{"compound": "Al4CuInO8", "space_group": "F-43m", "system": "neutral F interstitial defect, 28-atom cell", "method": "HSE", "remark": "doubtful", "calculated widest gap near the Fermi level [eV]": 1.116}
{"compound": "CaMgP2Se6", "space_group": "R3", "system": "isolated sheet, 3 layers", "method": "rVV10", "electron affinity [eV]": 4.33}
{"compound": "ordered Hg0.25Zn0.75Se0.5Te0.5", "space_group": "P3m1", "system": "P atom occupying a Se lattice site (next to 4 Zn), 1 in 8", "method": "HSE", "calculated widest gap near the Fermi level [eV]": 0.942, "calculated gap between filled and empty levels [eV]": 0.000}
{"compound": "O4TiW", "system": "thin (110)-oriented layer, about 7 Å thick ({100} on the underlying tetragonal axes), with Se for the outermost O", "method": "optPBE-vdW", "electron affinity [eV]": 5.19}
{"compound": "O2Si", "space_group": "Pnnm", "system": "Al atom occupying a Si lattice site, 1 in 16", "method": "GGA-PBEsol", "net spin moment of the cell [μB]": 1, "largest spin moment on one atom [μB]": 0.166}
{"compound": "Ca3MgOS3", "space_group": "Amm2", "method": "GGA-PBEsol", "volume [Å³ per atom]": 20.4}
{"compound": "AgInMnTe3", "space_group": "P1", "system": "neutral Ag-on-Mn antisite, 36-atom cell, from the pure elements", "method": "DFT-LDA", "remark": "doubtful: it includes the strain energy of another functional's geometry", "defect formation energy [eV]": 0.03}
{"compound": "pyrochlore O7Ru2Y2", "system": "Sn atom occupying an Y lattice site, 1 in 8", "method": "BEEF-vdW", "remark": "doubtful: it includes the strain energy of another functional's geometry", "substitution energy [eV]": 4.81}